First-principles data

bare, unpassivated (100) MgO, surface Mg atom (bonded to 5 O, and to O of the adsorbate; 0.1 Å above the adsorbate-free surface's top heavy atom) beside intact adsorbed AlMe2(OiPr), surface concentration Γ = 0.71 nm⁻² / r2SCAN ΔSCF on r2SCAN+rVV10 geometries (remark: its lab check passed, but had no case like this; its calibration, in a metal, may not carry over) / core-level Mg 2p3/2 binding energy (from the vacuum level of the adsorbate-free surface, calibrated to one measured line) 53.52 eV